First-principles data

* low-cristobalite SiO₂(101) carrying 4.9 single (Q³) SiOH groups per 100 Å², reaction O-InMe2* + glycol → O-InMe(OCH2CH2OH)* + CH4 (co-reactant's ligand exchange; following O-H* + InMe3 → O-InMe2* + CH4; the grafted In is bonded to one O and one OH of the surface), slab area 1.63 nm² per cell: RPBE//r2SCAN+rVV10 (remark: r2SCAN+rVV10 missed its lab check on barriers) ΔE‡ relative to the adsorbed reactants 1.36 eV, E(TS) − E(separated reactants) 0.82 eV, reverse barrier height measured from the adsorbed product state 1.37 eV